Calculations on hexagonal Ho<sub>8</sub>CoIn<sub>3</sub> [P6<sub>3</sub>mc] with r²SCAN yield an In 5p electron count per atom (filled states) of 2.6 and a band center ε_5p − E<sub>F</sub> of occupied In states of -1.85 eV.

Calculations on monoclinic Ca<sub>4</sub>SbAsBr<sub>2</sub> [P2/m] with r²SCAN+rVV10 shifted to the HSE06 gap yield a calculated absorption threshold measured from the band-gap energy of 0.21 eV, a threshold energy for direct absorption of 10 per micrometer of 2.51 eV, a direct absorption coefficient at 589 nm of 1.9 per μm and a photovoltaic efficiency limit of a 0.5 μm film from direct optical transitions of 23.7 %.

With r²SCAN, we obtain for LiTa3O8 [C2/c] a pressure coefficient of the band gap dE_g/dP of 8.5 meV/GPa, a calculated hydrostatic deformation potential of the gap (dE_g/dlnV) of -1.01 eV, a calculated derivative of the smallest direct gap with respect to ln V of -1.04 eV and a bulk modulus under hydrostatic loading of 119 GPa.

Calculations on tetragonal Fe<sub>4</sub>Ir [I4/m] with r²SCAN yield a Fe magnetic moment of 2.94 μ_B and an Ir magnetic moment of 0.78 μ_B.

With r²SCAN+U, we obtain for FeSiF6 [P-1] a Fe 3d electron count per atom (filled states) of 6.1, a Fe 3d-band center vs. VBM (occupied states) of -3.25 eV, a Si 3p electron count per atom (filled states) of 0.6, a Si 3p-band center vs. VBM (occupied states) of -7.83 eV, a F 2p electron count per atom (filled states) of 5.7 and a F 2p-band center vs. VBM (occupied states) of -5.56 eV.

With r²SCAN, we obtain for rhombohedral ordered Ba<sub>0.25</sub>Sr<sub>0.75</sub>Pt<sub>2</sub> [R3m] a N(E<sub>F</sub>) including spin-orbit coupling of 0.60 per eV per atom.

Calculations on orthorhombic Y<sub>3</sub>GeO<sub>7</sub> [C222<sub>1</sub>] with r²SCAN yield a 300 K effective density of valence-band states N<sub>V</sub> of 8.2e+19 cm^-3, a valence-band separation E<sub>v1</sub> − E<sub>v2</sub> within the VBM spin channel of 0.14 eV and a magnitude of the VBM offset between spin channels of 0.08 eV.

With HSE, we obtain for monoclinic NaRhCl<sub>4</sub> [C2/c] a calculated bandgap of 3.34 eV.